## Al5 B1 N6 [P1, #1]
PBE0 results
calculated bandgap: 5.63 eV

## ScGe2SbS5 [P3m1]
r2SCAN+rVV10 results
calculated bandgap: 0.90 eV